Calculations on the Au3P2 (10-11) surface (#166) with RPBE yield an oxygen adsorption energy calculated with the RPBE functional of 0.51 eV, a sulfur adsorption energy calculated with the RPBE functional of -0.32 eV and a DFT-RPBE ΔΔE_ads(O − S) of 0.82 eV.